{"formula": "RbInAl2Cl8", "sg": "R-3", "xc": "r²SCAN+rVV10", "avg. Bader vol. (Rb) [Å^3]": 28.8, "avg. Bader vol. (In) [Å^3]": 32.3, "avg. Bader vol. (Al) [Å^3]": 4.5, "avg. Bader vol. (Cl) [Å^3]": 34.4}
{"formula": "Al9HfLi2", "sg": "P4/mmm, #123", "xc": "DFT (r2SCAN)", "avg. Bader vol. (Li) [Å^3]": 3.3, "avg. Bader vol. (Hf) [Å^3]": 17.0, "avg. Bader vol. (Al) [Å^3]": 19.0}